Computed values

WMoZnCdO₈ (No. 3) | MS2 (remark: doubtful: it includes the strain energy of another functional's geometry) | mixing energy relative to CdZnW₂O₈ and CdZnMo₂O₈ in the P2 structure: 2.417 meV/atom